Calculated properties

Crystal, Method, Remark, Result
the Σ9 (110) twist grain boundary in bcc Nb, RPBE, the same calculation in r2SCAN missed its lab check, grain boundary energy per unit area 0.543 J/m2
asymmetric 33.6° grain boundary (-2 -13 5)/(-3 -3 2) (Σ33) in fcc Ag, RPBE, not checked against measurements; sensitive to the k-points, grain boundary energy per unit area 0.48 J/m2
the Σ19 (532)[-111] symmetric tilt grain boundary in CsCl-type NiAl, PBEsol, not checked against measurements; may depend on the cell's size, grain boundary energy per unit area 0.998 J/m2
Σ21 (541)[-111] symmetric tilt grain boundary in CsCl-type IrAl, r²SCAN, not checked against measurements, grain boundary energy per unit area 1.313 J/m2; V_xs/A 0.35 Å
Σ97 (5 5 12)[1-10] symmetric tilt grain boundary in bcc Mo, r²SCAN, this method missed its lab check, grain boundary energy per unit area 1.678 J/m2; V_xs/A 0.21 Å
(41-51) TB in h.c.p. Ru, PBEsol, the same calculation in r2SCAN missed its lab check, grain boundary energy per unit area 2.386 J/m2
Σ43 (335)[1-10] symmetric tilt grain boundary in fcc Cu, RPBE, the same calculation in r2SCAN missed its lab check; may depend on the cell's size, grain boundary energy per unit area 0.560 J/m2
Σ27 (115)[1-10] symmetric tilt grain boundary in rock-salt TiN, RPBE, not checked against measurements, grain boundary energy per unit area 1.950 J/m2
Σ3 (33-1)/(1 1 13)[1-10] asymmetric tilt grain boundary in fcc Ir, r²SCAN, this method missed its lab check, grain boundary energy per unit area 1.327 J/m2; V_xs/A 0.20 Å
the Σ77 (645)[11-2] symmetric tilt grain boundary in fcc Rh, PBEsol, the same calculation in r2SCAN missed its lab check, grain boundary energy per unit area 1.399 J/m2
(100) twinning boundary in the β polymorph of Ga2O3, r²SCAN, not checked against measurements, grain boundary energy per unit area 0.011 J/m2; boundary excess volume V_xs per unit area -0.02 Å
Σ43 (761)[-111] symmetric tilt grain boundary in bcc W, PBEsol, the same calculation in r2SCAN missed its lab check, grain boundary energy per unit area 2.113 J/m2
Σ33 (714)[11-2] symmetric tilt grain boundary in diamond-cubic Si, HSE06, not checked against measurements; may depend on the cell's size, grain boundary energy per unit area 0.596 J/m2
asymmetric 35.4° grain boundary (1 -4 1)/(-11 -4 5) (Σ27) in bcc Ta, r²SCAN, not checked against measurements, grain boundary energy per unit area 1.36 J/m2
Σ73 (661)[1-10] symmetric tilt grain boundary in fcc Al, RPBE, the same calculation in r2SCAN missed its lab check, grain boundary energy per unit area 0.367 J/m2
[1-210]-tilt (10-13) symmetric grain boundary in hexagonal close-packed zirconium, RPBE, the same calculation in r2SCAN missed its lab check, grain boundary energy per unit area 0.284 J/m2